Calculated properties

rev-vdW-DF2 run on transition state for N diffusion into Co/Si-terminated CoSi(100), N overlayer of 5.1 nm⁻² (4/cell), least-bound adatom between its lowest-energy sites at depth ≤ 2.15 Å and at 2.15–4.3 Å, the rest remaining on the surface (remark: the saddle leads to a state with another adatom moved) finished: largest displacement of a host atom (in the cell, from all its N atoms together) = 1.12 Å, strain energy of the host lattice (in the cell, from all its N atoms together) = 2.98 eV
ωB97M-V/SMD//B3LYP-D4 run on transition state 2 of the TaO(OH)2-OTaO(OH)2 + HF2⁻ reaction in aqueous solution (Ta–O scission, cluster model of Ta2O5), 1 further explicit water, etchant at 1 mol/L, a path on which the metal first binds the new group; at this point: Ta-F forms and H transfer finished: Ta-O Wiberg bond order (bond to the leaving group) = 1.08, intrinsic atomic orbital charge on the central Ta = 2.06 e, intrinsic atomic orbital charge on the leaving O = -0.81 e, Ta-F Wiberg bond order (forming bond) = 0.05
ωB97M-V/C-PCM//B3LYP-D4 run on aqueous-phase peracetic acid oxidation of the Si-Ge bond in a Si(OH)F2-GeH3 cluster representing SiGe, stepwise oxidation mechanism, 3 additional explicit waters, etchant concentration 1 mol/L (remark: this method missed its lab check; the change with temperature is unreliable; ωB97M-V's barriers for Ge and SiGe are far above those from measured etch rates) finished: log10 of the Eyring rate per bond in s⁻¹ (80 °C, 1 mol/L of etchant) = 0.7
rev-vdW-DF2 run on Al(C2H5)3 on the Al/Co-terminated (110) surface of CoAl at an initial CH2CHCH2 coverage of 2.2 nm⁻², A = 0.91 nm² (remark: an adsorbed state may be short-lived) finished: net Bader charge on the adsorbate = -0.13 e, work function change on adsorption = 0.38 eV, highest harmonic wavenumber of the adsorbate = 2996 cm-1
r²SCAN run on interstitial O at the (11-21)[1-100] symmetric tilt grain boundary in hcp Ti, one O atom per 0.25 nm² of GB area, tension normal to the GB at 0 K, lateral lattice parameters fixed, 36-site bicrystal, minimum width 5.1 Å, GB spacing 13 Å, strain relative to the length of the clean bicrystal (remark: a lower structure of the boundary may exist; the cell's two boundaries interact; the boundary hardly binds this guest, so it's unlikely to reach this coverage; a rearranged structure's, as it gave way in part first, so it may depend much on the loading steps; a magnetic state lies lower at the highest stress) finished: distance between the Ti-Ti neighbours that the load stretches most (at the highest stress) = 4.89 Å, radius of the largest void, to the nearest nucleus (at the highest stress) = 2.5 Å, largest lateral slip between neighbouring atoms (at the highest stress) = 1.7 Å
HSE06 on r2SCAN geometries run on amorphous phase of In-Ga-Zn-O with 5:1:3 cation stoichiometry, O atom (bonded to 3 In and 1 Zn; 3.22 Å from the defect) at interstitial H (charge -1; as a hydroxyl; nearest metals In at 2.5 Å, In at 2.6 Å, In at 2.6 Å, Ga at 2.7 Å and Zn at 3.0 Å) (remark: such values missed their lab check; a learned potential made the glass; it may ionize in a larger cell; metals trap two of the electrons, and in HSE06 such forms are almost never as stable as charge +1) finished: quadrupole coupling C_Q of ¹⁷O = 1.97 MHz
harmonic transition-state theory on RPBE//rev-vdW-DF2 run on H abstraction from adsorbed Mo((CH3)3CN)2(N(CH3)2)2, giving Mo(CH3C(CH2)(CH3)N)((CH3)3CN)(N(CH3)2)2* and H*, on Mo(110) at a CO precoverage of 4.6 nm⁻², A = 1.75 nm² (remark: may be too fast, as any rise to the separated fragments isn't counted) finished: log10 of the forward rate constant in s⁻¹ (200 °C) = 4.5, log10 of the forward rate constant in s⁻¹ (300 °C) = 6.0, log10 of the forward rate constant in s⁻¹ (400 °C) = 7.0
transition-state theory on rev-vdW-DF2//r2SCAN+rVV10 run on wurtzite ZnO(0001) with a bridging hydroxyl coverage of 5.6 OH/nm², reaction O-SnI3* + H2O → O-SnI2(OH)* + HI (co-reactant's ligand exchange; following O-H* + SnI4 → O-SnI3* + HI; the grafted Sn is bonded to two O of the surface; one surface proton has also moved), surface supercell of 1.08 nm² (remark: r2SCAN+rVV10 missed its lab check on barriers; other bonds change too; the barrier may be largely the molecule's release from another site; the polar slab has an unscreened field; the saddle may be that of another motion) finished: log10 of the rate of crossing the barrier in s⁻¹ (from the gas at 1 Torr, per free site, 300 °C) = -10.3, log10 of the rate of crossing the barrier in s⁻¹ (from the gas at 1 Torr, per free site, 400 °C) = -8.4, log10 of the rate constant of crossing the barrier in s⁻¹ (from the adsorbed state, 100 °C) = -21.2, log10 of the rate constant of crossing the barrier in s⁻¹ (from the adsorbed state, 200 °C) = -13.9, log10 of the rate constant of crossing the barrier in s⁻¹ (from the adsorbed state, 300 °C) = -9.1, log10 of the rate constant of crossing the barrier in s⁻¹ (from the adsorbed state, 400 °C) = -5.7
GGA-PBEsol run on NH2/NH-terminated β-Si3N4(0001) (6.0 NH2 nm⁻², 6.0 NH nm⁻²), band of the symmetric N-H stretch of NH2 bonded to Hf (3 modes per cell) at the reacting site before the step N-H* + N-Hf(NH2)3* → (N)2Hf(NH2)2* + NH3 (earlier: HfCl4 binds at N-H and loses Cl as HCl, then NH3 replaces the grafted group's Cl with NH2, releasing HCl (three times)), simulation cell of 1.5 nm² (remark: not checked against measurements; rough, from few k-points) finished: infrared intensity (per cell, summed over both in-plane directions) = 3.9 km/mol
HSE06 on r2SCAN geometries run on amorphous In-Ga-O with In:Ga = 1:1, In atom (bonded to 6 O at 2.12 to 2.31 Å), melt-quench model no. 8, without defects (remark: such values missed their lab check, which had only other elements; a learned potential made the glass) finished: quadrupole coupling C_Q of ¹¹⁵In = -215 MHz
r2SCAN molecular dynamics run on rearranged form of amorphous SiO2 with OH, then modified (added HCl: 1.4 per nm²), recoil ejection of SiCl(OH) from the surface, kick along the outward normal to the group SiCl(OH) as a whole, which has 2 Si-O bonds to the surface and whose Si lies 2.65 Å below the highest atom, 1.45 nm² cell at 0 K (remark: not checked against measurements; a learned potential made the glass) finished: outward kinetic energy left to the SiClO(OH) once it has escaped (estimated after a recoil of 18.82 eV) = 1.16 eV, outward kinetic energy left to the SiClO(OH) once it has escaped (estimated after a recoil of 19.86 eV) = 2.24 eV
r2SCAN+rVV10 on rev-vdW-DF2 geometries run on bare Ta(110), ordered monolayer of the carboxylic acid C7HF5O2 (R-COOH → RCOO* + ½ H2, R = pentafluorophenyl), 3.26 molecules per nm², 2 per cell (remark: not checked against measurements; a carboxylate has bent over, and binds through its carbon too) finished: reaction energy per molecule (from the uncoated surface and the gas, negative if favourable) = -4.53 eV
r²SCAN run on amorphous In-Ga-O with In:Ga = 1:2, O atom (neighbours Ga at 1.82 Å (which has 4 O), Ga at 1.89 Å (5 O), Ga at 1.99 Å (5 O); 2.56 Å from the defect) at interstitial H (charge -1; as H on metal; nearest metals Ga at 1.5 Å, Ga at 2.5 Å, Ga at 3.0 Å, Ga at 3.1 Å and Ga at 3.3 Å) (remark: such values missed their lab check; a learned potential made the glass; usually not the lowest form at this charge) finished: quadrupole coupling C_Q of ¹⁷O = 4.32 MHz, field-gradient asymmetry η = 0.31
optB88-vdW//rev-vdW-DF2 run on the reaction AlH(CH3)I* → Al(CH3)I* + H* on Al/Cu-terminated θ-CuAl2(101) (remark: the same calculation in rev-vdW-DF2 missed its lab check) finished: activation barrier from the adsorbed reactant = 0.21 eV, energy of the transition state relative to the gas-phase reactant = -1.42 eV
HISS run on rutile SnO2 in P42/mnm, Sc on Sn's site, net spin 2 μB at charge +1 and 1 μB at charge 0 (remark: such values missed their lab check) finished: relaxation energy (charge +1, from the geometry of charge 0) = 1.38 eV, Huang Rhys factor (charge +1, from the geometry of charge 0) = 42, effective phonon energy (charge +1, along the +1/0 configuration coordinate) = 29 meV, relaxation energy (charge 0, from the geometry of charge +1) = 1.48 eV, Huang Rhys factor (charge 0, from the geometry of charge +1) = 41, effective phonon energy (charge 0, along the +1/0 configuration coordinate) = 32 meV
harmonic transition-state theory on rev-vdW-DF2 run on the reaction H2* → 2 H* on Al/Ir-terminated IrAl(110) precovered with 3.9 Al per nm², 1.02 nm² cell (remark: this method missed its lab check on clean surfaces' barriers) finished: log10 of the forward rate constant in s⁻¹ (200 °C) = -1.6, log10 of the forward rate constant in s⁻¹ (300 °C) = 0.3, log10 of the forward rate constant in s⁻¹ (400 °C) = 1.7, log10 of the backward rate constant in s⁻¹ (300 °C, per site at unit coverages) = -7.6, log10 of the reaction probability per collision from the gas (300 °C) = -11.4
B3LYP-D4/C-PCM run on the intermediate in the aqueous cleavage of the Sc-O bond of Sc(OH)2(H2O)-OSc(OH)2(H2O) (a cluster model of Sc2O3) by HF, 3 further explicit waters, etchant at 1 mol/L, a path on which the metal first binds the new group; at this point: with the bond whole and a new group other than water on the metal finished: Sc-O distance (bond to the leaving group) = 2.081 Å, Sc-F distance (new bond) = 1.954 Å, angle between the new bond and the bond to the leaving group = 96 degrees
HISS run on C_O defect near the interface between amorphous HfO2 and the amorphous In3GaZn2O8 beneath it, 2.5 Å into the a-In3GaZn2O8 from interface 1 (remark: one site in one model; a metastable level in HSE06; the glass itself may hold the carrier; the same calculation in HSE06 missed its lab check) finished: transition level above valence band of amorphous In3GaZn2O8 (-1/-2) = 2.87 eV
transition-state theory on r2SCAN+rVV10 run on monoclinic HfO2(-111) with hydroxyl coverages of 2.3 OH/nm² (terminal) and 2.3 OH/nm² (bridging), reaction O-H* + CoCp2 → O-Co(C5H5)* + CpH (first ligand exchange), surface supercell of 1.31 nm² (remark: this method missed its lab check on barriers; a higher saddle may lie on the way; a spin crossing wasn't calculated; the barrier may be largely the molecule's release from another site) finished: log10 of the rate constant of crossing the barrier in s⁻¹ (from the adsorbed state, 100 °C) = -1.6, log10 of the rate constant of crossing the barrier in s⁻¹ (from the adsorbed state, 200 °C) = 1.6, log10 of the rate constant of crossing the barrier in s⁻¹ (from the adsorbed state, 300 °C) = 3.7, log10 of the rate constant of crossing the barrier in s⁻¹ (from the adsorbed state, 400 °C) = 5.1
r²SCAN run on hexagonal La2O3, silicon incorporated on the lanthanum sublattice next to hafnium incorporated on the lanthanum sublattice, in the q = +2 charge state (remark: such values missed their lab check, which had only other elements) finished: initial-state La 3d binding-energy shift from the perfect crystal (one atom 3.2 Å from the defect's centre, the lower in value of 2 sorts there) = 0.47 eV, initial-state La 3d binding-energy shift from the perfect crystal (one atom 3.2 Å from the defect's centre, the higher in value of 2 sorts there) = 0.53 eV, initial-state La 3d binding-energy shift from the perfect crystal (mean over 2 atoms 5.0 Å from the defect's centre) = -0.04 eV
r²SCAN run on amorphous InGaZnO4 with a low mass density of 5.53 g cm⁻³, H atom (neighbours In at 1.69 Å (which has 3 O); nearest O at 2.50 and 2.67 Å) at an O vacancy with one H 2.7 Å away (charge -1; as H on metal; the missing O was bonded to 2 In and 1 Zn; the metals nearest to the vacant site are Zn at 1.7 Å, In at 1.7 Å, In at 2.3 Å, Zn at 3.2 Å and In at 3.3 Å) (remark: such values missed their lab check, which had only other elements; a learned potential made the glass; metals trap two of the electrons, and in HSE06 such forms are almost never as stable as charge +1) finished: quadrupole coupling C_Q of ²H = 0.069 MHz, field-gradient asymmetry η = 0.04
RPBE on rescaled r2SCAN geometries run on nickel silicide (NiSi) in Pnma, I trapped at a vacancy of Si (remark: not checked against measurements; the lowest interstitial has a host atom off its site, which may take a high barrier to reach; the small cell strains the interstitial, raising its energy) finished: log10 of the vacancies per host atom needed to trap half of the I (100 °C) = -53.2, log10 of the vacancies per host atom needed to trap half of the I (400 °C) = -29.4, log10 of the vacancies per host atom needed to trap half of the I (800 °C) = -18.4
optB88-vdW on rev-vdW-DF2 geometries run on bare GaN(10-10), ordered monolayer of the carboxylic acid C3H6O2 (R-COOH → RCOO* + H*, R = ethyl, H* on a surface anion) (remark: not checked against measurements; a small difference, which magnifies errors) finished: reaction energy per added molecule (on going from 2.43 to 3.04 per nm², negative if favourable) = -3.8 eV, reaction energy per added molecule (on going from 3.04 to 4.06 per nm², negative if favourable) = -2.5 eV
r2SCAN+rVV10 run on C in P6_3/mmc, graphitic phase, sheared on the (0001) plane in the [2-1-10] direction, remaining stresses zero finished: gap between the layers (at 0% shear strain) = 3.333 Å, gap between the layers (at 1.4% shear strain) = 3.334 Å, gap between the layers (at 3.5% shear strain) = 3.335 Å, gap between the layers (at 7% shear strain) = 3.341 Å, gap between the layers (at 8.8% shear strain) = 3.346 Å, gap between the layers (at 10.1% shear strain) = 3.350 Å
HSE run on periclase (MgO), titanium incorporated on the magnesium sublattice next to fluorine incorporated on the oxygen sublattice, charge +1, spin 1, about C4v symmetry finished: net spin on all the F atoms = 0.05 electrons, net spin on all the Mg atoms = 0.05 electrons, net spin on all the O atoms = 0.21 electrons, net spin on all the Ti atoms = 1.68 electrons
PBEsol ΔSCF on HSE06 geometries run on epitaxial Al0.25Ga0.75N constrained to the in-plane lattice of its GaN(0001) substrate, N atom (bonded to 4 Ga at 1.91 to 1.96 Å; 3.2 Å from the defect's centre; 1.6 Å into the GaN from the interface at the Ga face (0001) of GaN) at an N vacancy with added O (charge +1; 1.6 Å into the GaN from the interface at the Ga face (0001) of GaN) in a stack (remark: atoms' shifts narrowly missed their lab check; one small model of the interface; the alloy is an ordered stand-in) finished: core-level N 1s binding-energy shift (relative to the mean line inside the GaN without the defect) = 0.48 eV, initial-state part of the N 1s shift (relative to the mean line inside the GaN without the defect) = 0.47 eV, final-state (screening) part of the N 1s shift (relative to the mean line inside the GaN without the defect) = 0.01 eV
rev-vdW-DF2//r2SCAN+rVV10 run on clean Cu2O(111) slab, reaction CuCl(NH3)* + NH3(g) → CuCl(NH3)2* at a top Cu atom (originally bonded to 1 O), cell area 1.24 nm² (remark: not checked against measurements; a state may be metastable; another spin state is close in energy; its electronic state is in doubt) finished: reaction energy of the ligand's uptake = -0.86 eV
ωB97X-D3(BJ) run on protonolysis channel of the gas-phase InCl3 + (CH3)3CNH2 reaction leading to In((CH3)3CNH)Cl2 + HCl finished: In-Cl distance (reacting bond in the first reactant) = 2.28 Å, In-Cl Mayer bond order (reacting bond in the first reactant) = 1.06, Hirshfeld charge on the In in the first reactant = 0.67 e, H-N distance (reacting bond in the second reactant) = 1.02 Å, H-N Mayer bond order (reacting bond in the second reactant) = 0.99
r²SCAN run on Ti atom inserted into amorphous In2O3, charge state +4, averaged over cells (remark: not checked against measurements; a learned potential made the glass; may be too low, as a lower state was found; a lower path may be missing) finished: barrier to migrate 10 Å from its lowest site = 2.97 eV
DD-PBE0 on HSE06 geometries run on diamond cubic Si in Fd-3m, substitutional tellurium next to substitutional boron, charge 0, spin 1/2, about Cs symmetry, nucleus: Si with 4 Si at 2.36 Å, 4.5 Å from the atom with the most spin (remark: the cell is far too small for this state; sensitive to the k-mesh) finished: net spin on the atom (in its Voronoi cell) = 0.002 electrons
LC-ωPBE-D3(BJ)/SMD//B3LYP-D4 run on the aqueous cleavage of the B-O bond of B(OH)2-OSi(OH)3 (a cluster model of borosilicate glass) by OH⁻, 6 further explicit waters, etchant at 1 mol/L, associative path (remark: this method missed its lab check) finished: Gibbs energy of the reactant complex relative to the separated reactants (25 °C) = -27.9 kJ/mol, Gibbs energy of the first transition state relative to the separated reactants (B-O forms, 25 °C) = 5.9 kJ/mol, Gibbs energy of the first intermediate relative to the separated reactants (adduct, 25 °C) = -3.1 kJ/mol, Gibbs energy of the second transition state relative to the separated reactants (2 H transfers, 25 °C) = -0.5 kJ/mol, Gibbs energy of the second intermediate relative to the separated reactants (adduct, 25 °C) = -36.8 kJ/mol, Gibbs energy of the third transition state relative to the separated reactants (B-O breaks, 25 °C) = 9.3 kJ/mol
RPBE run on C diffusion along the Σ9 (221)[1-10] symmetric tilt grain boundary in fcc Cu (remark: the same calculation in r2SCAN missed its lab check) finished: activation energy including any defect formation (along [1-10]) = 0.28 eV, activation energy including any defect formation (along [11-4]) = 0.98 eV, activation energy in the easiest direction minus the bulk's = -0.78 eV, activation energy in the easiest direction minus the bulk's, plus the segregation energy = -1.20 eV